| crystal | space group | system | method | remark | result |
|---|---|---|---|---|---|
| MgZnO2 | Pmc2_1 | Cu incorporated on the Mg sublattice (CuMg), atomically ordered alloy, growth limit most favourable to defect formation, copper and magnesium chemical potentials of 0 and -4.38 eV, respectively, measured from the elements | r²SCAN with HSE06 band edges | the host itself is unstable; the chemical potentials are unsure; the defect may not keep this charge in a larger cell; not checked against measurements | formation energy (charge +2, Fermi level at VBM) -0.07 eV |
| addition channel of the gas-phase MoO2Cl2 + HBr reaction leading to MoO(OH)BrCl2 | - | - | transition-state theory with Eckart tunneling on PBE0-D3(BJ)//ωB97X-D3(BJ) | not checked against measurements; may be far slower at low pressure | log10 of the high-pressure-limit rate constant (cm³ molecule⁻¹ s⁻¹) at 100 °C -20.1; log10 of the high-pressure-limit rate constant (cm³ molecule⁻¹ s⁻¹) at 200 °C -18.7; log10 of the high-pressure-limit rate constant (cm³ molecule⁻¹ s⁻¹) at 300 °C -17.8; log10 of the high-pressure-limit rate constant (cm³ molecule⁻¹ s⁻¹) at 400 °C -17.1 |
| amorphous 5:1:3 indium-gallium-zinc oxide | - | In atom (bonded to 5 O; 2.69 Å from the defect) at an O vacancy holding one H (charge -1; as H on metal; the missing O was bonded to 3 In and 1 Zn; nearest metals In at 1.6 Å, In at 2.0 Å, Zn at 2.1 Å, In at 2.7 Å and In at 3.4 Å) | LAK on r²SCAN geometries | such values missed their lab check, which had only other elements; a learned potential made the glass; it may ionize in a larger cell; metals trap two of the electrons, and in HSE06 such forms are almost never as stable as charge +1 | quadrupole coupling constant C_Q of ¹¹⁵In -179 MHz |
| polar orthorhombic (Pca21) Hf0.5Zr0.5O2 with Zn on 3.12% of the cation sites and compensating vacancies on 1.56% of the O sites | - | (111) film at +2% biaxial strain, one quasi-random Zr16Hf15ZnO63 cell, uniform polarization reversal through the tetragonal structure | DFT (LDA) | the same calculation in r2SCAN+rVV10 missed its lab check; the tetragonal structure is distorted; real films switch at far lower fields | forward intrinsic coercive field (maximum-slope estimate from the switching path) 8.5 MV/cm; intrinsic coercive field for backward switching, from the steepest slope of the energy path 7.3 MV/cm |